{"compound": "hydrogen-decorated oxygen vacancy close to the a-Al2O3/bixbyite-In2O3(001) interface", "system": "depth into In2O3 (bixbyite) from interface 1: 4.7 Å", "method": "HISS", "remark": "one site in one model; a metastable level in HSE06; the passivant doesn't stay bonded at the defect; its depth differs with its charge; the same calculation in HSE06 missed its lab check", "thermodynamic charge transition level ε(+3/+2) above the valence-band maximum of bixbyite In2O3 [eV]": 3.51}